Computed values

At the r2SCAN+DMFT at 1000 K with no U on the anions, paramagnetic, from the conductivity under 0.5 eV level, Ti3VO6 in R-3 (double counting: following, kelvin: 1000, wavelength: 633) shows a plasma energy of the conductivity under 0.5 eV by DMFT of 2.11 eV.